V_O with 2 N substituting for 2 adjacent O, near the amorphous HfO2/amorphous In2O3 interface, in the amorphous In2O3, 2.4 Å away from interface 1; r2SCAN (remark: one site in one model; shallow levels aren't counted; a nearby site is lower; a lower state of another sort isn't counted; includes a wider rearrangement of the stack); lowest-formation-energy charge state with the Fermi level at the valence band edge of amorphous In2O3: 4 e; stable charge q with the Fermi energy at the amorphous In2O3 conduction-band edge: 0.00 e